DFT results

GGA-PBEsol predicts that MgCu2-type Al2Ca has a cell parameter a of 7.9408 Å. Experimentally, Al2Ca (Fd-3m) has a = 8.04 Å (C15 (Cu2Mg type), diffraction).